Simulation summary

HSE06 hybrid DFT run on Cu2SiS3 (space group Cmc21) finished: magnetic moment = 0.00 Bohr magnetons per atom
r2SCAN meta-GGA run on ordered Sr₀.₅Ca₀.₅Rh₂As₂ (space group No. 123) finished: magnetic moment = 0.00 Bohr magnetons per atom
r2SCAN meta-GGA run on FeRu2Be3 (space group P63/mmc) finished: magnetic moment = 0.00 Bohr magnetons per atom
r2SCAN meta-GGA run on Mn₃Hf₂N₄ (space group No. 8) finished: magnetic moment = 0.00 Bohr magnetons per atom